DFT results

Rb₃Co₂ZnF₉ (space group Cm, No. 8) by PBE+U => volume 15.3 Å^3/atom
Cd₃HgTe₄ (space group P3m1, No. 156) by GGA-PBEsol => computed lowest direct bandgap 0.168 eV; vs measured: Cd0.75Hg0.25Te (alloy, F-43m): optical gap = 1.15 eV (film, electrodeposited as x = 0.72, annealed at 300 C with Hg loss, optical absorption)
PbGeSi14 (space group P-42m), +2% biaxial strain in the (100) plane by GGA-PBEsol => computed VBM–CBM gap 0.00 eV
InGaSe₂, two-dimensional structure by HSE06 => computed VBM–CBM gap 2.26 eV
SrHfO₃ (strontium hafnium oxide) (space group P4mm, No. 99) by GGA-PBEsol => volume 14.0 Å^3/atom
BaPt₂Te₃ (space group P4₁2₁2, No. 92) by HSE06@PBE => computed lowest direct bandgap 1.406 eV
LaLi₂In (space group Fm3̄m, No. 225), under 2 GPa pressure by GGA-PBEsol => density of states N(E) averaged over approximately E_F ± 0.2 eV 0.262 states/eV per atom, mean Fermi velocity ⟨v_F⟩ 3.765 10⁵ m/s
wurtzite zinc(II) sulfide (space group P6₃mc, No. 186), wurtzite input cell by GGA-PBEsol (remark: doubtful: it includes the strain energy of another functional's geometry) => formation enthalpy -0.81 eV per atom; vs measured: ZnS (sphalerite, F-43m): formation enthalpy = -202.9 kJ/mol, or -1.051 eV/atom (298 K)